Ge4 Hf1 Si4 Ti2 Zr1 (space group C222, orthorhombic), +0.75% uniaxial strain along [010]; r²SCAN; lattice parameter along the a axis 8.641 Å; lattice parameter b 8.915 Å; cell length c 5.022 Å; density 6.596 g/cm3; mean nearest-neighbour (NN) spacing 2.640 Å; minimum first-shell coordination distance d_min of Ti 2.668 Å